{"formula": "LaRh2 on InGaP2(001)", "xc": "r²SCAN with HSE06 band edges", "remark": "this method failed its lab check", "electron barrier [eV]": 0.72, "hole barrier [eV]": 1.01}
{"formula": "P4₂/mnm TiO₂(100)/C2/m Zn₂V₂O₇(111) interface", "xc": "r²SCAN+rVV10", "work of separation [J/m²]": 1.22, "shortest distance across [Å]": 1.96, "interface dipole [eV]": 0.44}
{"formula": "junction between In₀.₄₃₇₅Ga₀.₅₆₂₅As₀.₇₅P₀.₂₅ and In₀.₁₈₇₅Al₀.₇₅Ga₀.₀₆₂₅As on a (001) InP substrate", "xc": "HSE06 + spin-orbit coupling", "electron barrier from the first layer into the second [eV]": 0.620, "hole barrier from the first layer into the second [eV]": 0.287, "theoretical first layer's gap [eV]": 0.808, "theoretical second layer's gap [eV]": 1.716}
{"formula": "HfIr₃/AlSb(001) interface", "xc": "r2SCAN", "interface energy [J/m²]": 0.83}